Calculated properties

At the r2SCAN+rVV10 level, a (10-10) slab of hexagonal intermetallic Mg6ZnIn2 in P-62m, hexagonal (14.0 Å film) shows a density of states within about 0.2 eV of the Fermi level of 0.401 states/eV per atom.
According to DFT (r2SCAN), In substituting for Ge in Hf2TiGeO8 in Cmmm (1 in 4) has a substitution energy of 1.6 eV.
At the DFT-PBEsol level, monoclinic francium sodium lithium phosphide Fr2Na3LiP2 in Pm, monoclinic shows a transverse speed of sound in a polycrystal of 1.341 km/s and an elastic Debye temperature of 143.6 K.
According to HISS, orthorhombic zinc germanium dinitride has a calculated widest gap near the Fermi level of 4.081 eV and a calculated gap between filled and empty levels of 4.081 eV. In the lab, it shows a band gap of 3.4 eV (vapor-liquid-solid grown, photoluminescence).